Computed values

| compound | case | theory | remark | result |
|---|---|---|---|---|
| the gas-phase abstraction Mo((CH3)3CN)2Cl2 + SiH3 → Mo((CH3)3CN)2Cl + SiH3Cl | - | r2SCAN-D4//ωB97X-D3(BJ) | the same calculation in ωB97M-V missed its lab check on transition metals' reaction enthalpies | enthalpy of reaction at 298 K -21.3 kJ/mol |
| gas-phase ligand-exchange reaction ReF$_6$ + SiH(CH$_3$)$_3$ → ReHF$_5$ + SiF(CH$_3$)$_3$ | - | PW6B95-D3(BJ)//ωB97X-D3(BJ) | not checked against measurements; strong spin-orbit coupling is left out | enthalpy of reaction at 298 K -67.9 kJ/mol |
| gas-phase abstraction Rh(EtCp)(cod) + CH3 → Rh(cyclo[C(CH2CH2)CHCHCHCH])(cod) + CH4 | cod: 1,5-cyclooctadiene | ωB97M-V//ωB97X-D3(BJ) | this method missed its lab check on transition metals' reaction enthalpies | enthalpy of reaction at 298 K -15.3 kJ/mol; reaction Gibbs free energy (T = 100 °C, p = 1 bar) -16.4 kJ/mol; reaction Gibbs free energy (T = 200 °C, p = 1 bar) -16.7 kJ/mol; reaction Gibbs free energy (T = 300 °C, p = 1 bar) -17.0 kJ/mol; reaction Gibbs free energy (T = 400 °C, p = 1 bar) -17.3 kJ/mol |
| gas-phase ligand exchange PtH(MeCp)(CH3)2 + BH3 → PtH2(MeCp)(CH3) + BH2CH3 | - | PBE0-D3(BJ)//ωB97X-D3(BJ) | not checked against measurements | enthalpy of reaction at 298 K -80.6 kJ/mol |
| gas-phase oxidative addition Rh(MeCp) + CH3OH → RhH(CH3O)(MeCp) | - | PBE0-D3(BJ)//ωB97X-D3(BJ) | the same calculation in ωB97M-V missed its lab check on transition metals' reaction enthalpies | enthalpy of reaction at 298 K -112.1 kJ/mol |
| protolytic elimination of CH$_4$ from Ti(CH$_3$)Cl$_3$ + HI to form TiCl$_3$I in the gas phase | - | PW6B95-D3(BJ)//ωB97X-D3(BJ) | the same calculation in ωB97M-V missed its lab check on transition metals' reaction enthalpies | enthalpy of reaction at 298 K -152.6 kJ/mol |
| gas-phase ligand-exchange reaction TaH$_3$I$_2$ + SiH$_4$ → TaH$_4$I + SiH$_3$I | - | ωB97M-V//ωB97X-D3(BJ) | not checked against measurements | enthalpy of reaction at 298 K 108.2 kJ/mol; reaction Gibbs free energy (T = 100 °C, p = 1 bar) 102.9 kJ/mol; reaction Gibbs free energy (T = 200 °C, p = 1 bar) 100.8 kJ/mol; reaction Gibbs free energy (T = 300 °C, p = 1 bar) 98.4 kJ/mol; reaction Gibbs free energy (T = 400 °C, p = 1 bar) 95.9 kJ/mol |
| gas-phase ligand-exchange reaction TaH$_2$(CH$_3$)Cl$_2$ + BH$_3$ → TaH$_3$Cl$_2$ + BH$_2$CH$_3$ | - | r2SCAN-D4//ωB97X-D3(BJ) | not checked against measurements | enthalpy of reaction at 298 K -10.8 kJ/mol |
| gas-phase protolysis Pt(CH3)3Cp + HI → Pt(CH3)2CpI + CH4 | - | PW6B95-D3(BJ)//ωB97X-D3(BJ) | the same calculation in ωB97M-V missed its lab check on transition metals' reaction enthalpies | enthalpy of reaction at 298 K -123.0 kJ/mol |
| gas-phase reaction HfCp2Cl2 + Si(NH2)4 → Hf(NHSi(NH2)3)Cp2Cl + HCl | second reactant: a molecular model of an amino group; surface modeled: silicon nitride | PBE0-D3(BJ)//ωB97X-D3(BJ) | not checked against measurements | enthalpy of reaction at 298 K 82.9 kJ/mol |
| the gas-phase ligand exchange In(C2H5)2(CH3) + Zn(C2H5)2 → In(C2H5)3 + Zn(C2H5)(CH3) | - | PW6B95-D3(BJ)//ωB97X-D3(BJ) | not checked against measurements | enthalpy of reaction at 298 K -3.9 kJ/mol |
| the gas-phase protolysis In(CH3O)2Cl + CH3OH → In(CH3O)3 + HCl | - | ωB97M-V//ωB97X-D3(BJ) | - | enthalpy of reaction at 298 K 93.0 kJ/mol; reaction Gibbs free energy (T = 100 °C, p = 1 bar) 101.6 kJ/mol; reaction Gibbs free energy (T = 200 °C, p = 1 bar) 104.3 kJ/mol; reaction Gibbs free energy (T = 300 °C, p = 1 bar) 107.0 kJ/mol; reaction Gibbs free energy (T = 400 °C, p = 1 bar) 109.7 kJ/mol |